Calculated properties

formula & symmetry & case & functional & remark & result \\
\hline
Ti-W-Co-Al compound TiWCoAl & Pmmm, No. 47 & - & PET-OMat-S (machine-learned potential) & without LO-TO splitting & highest zone-center phonon 388 cm⁻¹ \\
HfZrC2 & R-3m & +2% biaxial strain in the (0001) plane, other dimensions held & PET-MAD-S 1.6 (machine-learned potential) & - & energy relative to the unstrained cell 16.11 meV/atom; mean in-plane stress, positive in tension 9.737 GPa \\